DFT results

Re (P63/mmc), free-standing 2.9 nm thick (0001) film, 13 atomic layers, 300 K, current along [1-100] by PBEsol on rescaled r2SCAN geometries (remark: not checked against measurements; a lower magnetic state may have been missed) -> ballistic conductance per unit width for a Fermi level shift of -0.2 eV 47.1 G₀/nm, ballistic conductance per unit width for a Fermi level shift of -0.1 eV 44.7 G₀/nm, ballistic conductance per unit width for a Fermi level shift of +0.1 eV 40.5 G₀/nm, ballistic conductance per unit width for a Fermi level shift of +0.2 eV 39.7 G₀/nm
InF3(01-12), ligand transfer F* + SiCl4 → Cl* + SiFCl3, which hands Cl to a top In atom (originally bonded to 6 F; already with 2 Cl in place of as many F), 1.17 nm² cell by rev-vdW-DF2//r2SCAN+rVV10 (remark: not checked against measurements; a state may be metastable) -> ΔEr between separated reactants and separated products, surface in its lowest-lying structure found -0.43 eV
NbAl3 (I4/mmm, #139), point defect B_i, energetically preferred site, B with 4 Al and 2 Nb neighbors by r²SCAN -> QTAIM atomic charge q(B) -2.99 e, B Bader volume 17.7 Å3
HfO2 (Pca21), Mg on Hf's site next to Si on Hf's site, charge -3, spin 1/2, about C1 symmetry, nucleus: O with 1 Si at 1.70 Å and 2 Hf at 2.08 to 2.23 Å, 1.7 Å from the atom with the most spin by r2SCAN on HSE06 geometries (remark: the electron may be partly the host's own; the sign means little, as η is near 1) -> oxygen-17 quadrupole coupling constant (QCC) -3.56 MHz
the gas-phase abstraction Cu(P(CH3)3)Cp + OH → Cu(P(CH2)(CH3)2)Cp + H2O by transition-state theory with Eckart tunneling on PBE0-D3(BJ)//ωB97X-D3(BJ) (remark: not checked against measurements; in ωB97M-V at 300 °C it's limited by collisions, so only an upper bound; overstated, as the saddle lies below the reactants) -> log₁₀[k∞(100 °C)/(cm³ molec⁻¹ s⁻¹)] -9.3, log₁₀[k∞(200 °C)/(cm³ molec⁻¹ s⁻¹)] -9.2, log₁₀[k∞(300 °C)/(cm³ molec⁻¹ s⁻¹)] -9.2, log₁₀[k∞(400 °C)/(cm³ molec⁻¹ s⁻¹)] -9.1
pristine In0.5Ga0.5As(110), etch step (*AsH)(*Cl)GaCl2 → the surface without it + GaCl3(g) (GaCl3 leaving; once the site has reacted with 3 HCl), 1.46 nm² surface cell by r2SCAN+rVV10 (remark: not checked against measurements; no saddle was found; the alloy is an ordered stand-in) -> activation energy 1.62 eV
zincblende BN, H_i–Mg_B complex, charge -2, Cs symmetry, local vibrational mode: the 2nd highest of 3, a bend or wag of H across its bond to B by RPBE at r2SCAN's lattice -> harmonic vibrational frequency 2089 cm-1
Zn_i in amorphous Ta50C25N25, relaxed from the largest voids, site-averaged by PBEsol on r2SCAN geometries (remark: the same calculation in r2SCAN missed its lab check; a learned potential made the glass; single hops understate the barrier to diffusion) -> lowest barrier for a single hop 1.54 eV, solution energy at the saddle point of the lowest-barrier hop, relative to bulk Zn 2.28 eV
amorphous GaZnO_x (Ga/Zn = 2/1), Ga atom (bonded to 4 O; 3.79 Å from the defect) at an O vacancy with one H 2.2 Å away (charge -1; as H on metal; the missing O was bonded to 2 Ga and 1 Zn; the metals nearest to the vacant site are Ga at 1.2 Å, Zn at 1.9 Å, Ga at 2.4 Å, Ga at 2.7 Å and Zn at 3.1 Å) by HSE06 on r2SCAN geometries (remark: such values missed their lab check; a learned potential made the glass; metals trap two of the electrons) -> quadrupole interaction constant C_Q of the ⁷¹Ga nucleus 20.2 MHz
bare Cu(110), ordered monolayer of the carboxylic acid C5H10O2 (R-COOH → RCOO* + ½ H2, R = butyl), 3.72 molecules per nm², 1 per cell by r2SCAN+rVV10 on rev-vdW-DF2 geometries (remark: not checked against measurements) -> substrate workfunction (WF) before SAM deposition 4.55 eV
reaction cyclo[C(CH)CCCHCH]* → cyclo[CCCCHCH]* + CH* on Al-terminated D023-ZrAl3(110) by harmonic transition-state theory on rev-vdW-DF2 (remark: this method missed its lab check on barriers) -> log10 of the forward rate constant in s⁻¹ at 200 °C -4.7, log10 of the forward rate constant in s⁻¹ at 300 °C -1.6, log10 of the forward rate constant in s⁻¹ at 400 °C 0.6, lg(k_rev/s⁻¹) at 300 °C, site-normalised, unit coverages 2.2
dried amorphous SiO2, with strained, exposed Si and 1.4 free OH per nm², C atom (bonded to 2 H, N and C; one of 4 alike) of intact adsorbed SiH2(NEt2)2, coverage 0.69 per nm² by r2SCAN ΔSCF on r2SCAN+rVV10 geometries (remark: its lab check passed, but had no case like this; one small patch, and a learned potential made the glass; the surface is metastable, as it has a lower form; at best metastable, as a reacted form is lower) -> binding energy Eb of the carbon 1s level with respect to the vacuum level of the surface without adsorbates (calibrated to one measured line) 292.09 eV